Calculated properties

crystal & space group & system & functional & remark & result \\
\hline
interstitial F near the interface of SiO2 on Si(001) (model 2) & - & 1.3 Å into the Si from interface 1, bonded to 2 Si at charge +1, bonded to 1 Si at charge -1 & HISS & one site in one model; includes a wider rearrangement of the stack; its rebonding leaves an atom further out short of a bond; the defect moves or rebonds away from this site; its depth differs with its charge; the same calculation in HSE06 missed its lab check & effective correlation energy U_eff at charge state 0 -0.08 eV \\
wurtzite AlN & P63mc & Ca on Al's site next to Zn on Al's site, charge -1, spin 1/2, about Cs symmetry, nucleus: N with 4 Al at 1.86 to 1.91 Å, 2.79 Å from the atom with the most spin, mean of 2 alike & HSE & - & ¹⁴N isotropic hyperfine coupling constant 3.35 MHz; dipolar hyperfine coupling T of ¹⁴N (A∥ = A$_{iso}$ + 2T) 2.38 MHz; spin-up minus spin-down electron count in the atom's Voronoi cell 0.040 electrons; net s-electron spin within the atom's projector augmented-wave sphere 0.002 electrons; p-orbital spin population in the atom's PAW sphere 0.030 electrons \\
COOH adsorbed on a Ru(0001) slab already carrying 1.3 chd per nm² & - & 1.59 nm² cell, chd: 1,3-cyclohexadiene & rev-vdW-DF2 & this method missed its lab check on clean surfaces; the search may have missed a lower arrangement of the layer; the clean surface's cell may differ in width & E$_{ads}$ − E$_{ads}$(clean surface), positive if weaker -0.04 eV \\
amorphous In-Ga-Zn oxide (In:Ga:Zn = 1:4:1) & - & Ga atom (bonded to 4 O; 2.94 Å from the defect) at an O vacancy holding two H (charge 0; as two H on metals; the missing O was bonded to 1 In, 1 Ga and 2 Zn; nearest metals Zn at 1.9 Å, Zn at 2.0 Å, In at 2.2 Å, Ga at 2.3 Å and Ga at 3.6 Å) & LAK on r2SCAN geometries & such values missed their lab check; a learned potential made the glass; includes a lasting rearrangement of the glass; the sign means little, as η is near 1 & quadrupole interaction constant C_Q of the ⁷¹Ga nucleus -19.3 MHz \\
reaction SiH2I2* → SiH2I* + I* on Si-terminated MnP-type RhSi(011) (axes b < a < c) precovered with 4.4 PF3 per nm² & - & 1.58 nm² surface supercell & harmonic transition-state theory on RPBE//rev-vdW-DF2 & - & common logarithm of the rate constant of the back reaction in s⁻¹ per site, at 300 °C and unit coverages 0.3; log10(reaction probability per collision from the gas) at 300 °C, site blocking by the layer ignored -27.9 \\
amorphous gallium zinc oxide with an atomic Ga:Zn ratio of 5:1 & - & Ga atom (bonded to 4 O; 3.59 Å from the defect) at interstitial H (charge -1; as H on metal; nearest metals Ga at 1.5 Å, Zn at 2.2 Å, Ga at 2.7 Å, Ga at 3.0 Å and Ga at 3.3 Å) & r²SCAN & not checked against measurements; a learned potential made the glass; usually not the lowest form at this charge; includes a lasting rearrangement of the glass; without the cell's charged background, about 0.2 eV higher per unit of positive charge; with the core hole its sign may differ & initial-state Ga 1s binding energy relative to the average for gallium in the defect-free film -0.37 eV; defect-induced initial-state shift in the Ga 1s binding energy of the same atom -0.08 eV \\
diffusion of the pair of substitutional Sb and a vacancy on Si sites along the (211) twin boundary in C11b MoSi2 & - & - & GGA-PBEsol & not checked against measurements & segregation energy referenced to the identical defect in bulk MoSi$_{2}$ (negative values favor segregation) -1.61 eV \\
Si$_{2}$CN$_{4}$ & Aea2 & Pd substituting for C & DD-RSH-CAM & less sure for a partly filled d or f shell; the carriers may be the host's own; a charge may not be stable & transition level ε(+/2+) measured from the VBM 1.28 eV; transition level ε(+/2+) measured down from the CBM 6.18 eV; transition level ε(3−/2−) measured from the VBM 4.81 eV; transition level ε(3−/2−) measured down from the CBM 2.65 eV \\